HSE06 ΔSCF on r2SCAN+rVV10 geometries gives a Cl atom (in C10H10ClHf; bonded to Hf; accepting 2 H bonds from O) of the adsorbed product of the step O-H* + HfCp2Cl2 → O-Hf(C5H5)2Cl* + HCl on α-cristobalite SiO2(101) with 4.9 single silanols per nm² (coverage 0.61 per nm²) (remark: its lab check passed, but had no case like this; the product may have lower forms) a Cl 2p3/2 core ionization energy (relative to the vacuum level of the surface with no adsorbate, calibrated using one experimental peak) of 204.81 eV.
r2SCAN ΔSCF on r2SCAN+rVV10 geometries gives a Cl atom (in Cl3Hf; bonded to Hf, and to Ru of the surface; one of 2 alike) of the adsorbed product of the step HfCl4 → HfCl3* + Cl* on bare Ru(0001) slab (coverage 0.99 per nm²) (remark: its lab check passed, but had no case like this; the product may have lower forms) a Cl 2p3/2 core-level binding energy relative to EF (calibrated against one experimental peak) of 199.14 eV.